Computed values

Ti substituting for Si at the asymmetric 82° grain boundary (-1 3 -2)/(-1 0 1) in C54 TiSi2, lowest arrangement found, 2.48 antisite atoms per nm², with a the shortest axis and c the longest by RPBE (remark: not checked against measurements) => average segregation energy per antisite atom relative to a substitutional site in bulk TiSi2 (negative if bound) -1.66 eV